crystal	case	theory	remark	ΔBE(Zn 2p3/2) vs. the substrate peak [eV]
clean a-InGaZnO₄ slab	surface Zn atom (bonded to 3 O, and to C of the adsorbate; 1.5 Å below the adsorbate-free surface's top heavy atom) beside intact adsorbed MgCp2, coverage 0.86 per nm²	HSE06 ΔSCF on r2SCAN+rVV10 geometries	its lab check passed, but had no case like this; one small patch, and a learned potential made the glass; partly dissociated, with a bond stretched by over 18%; at best metastable, as a reacted form is lower	0.18